First-principles data

r2SCAN run on Rb2VO2(AsO4) in P21 finished: shear modulus μ = 9.5 GPa, elastic modulus = 24 GPa
r2SCAN run on EuCN2 (europium carbodiimide) in Pnma finished: shear modulus μ = 17 GPa, elastic modulus = 45 GPa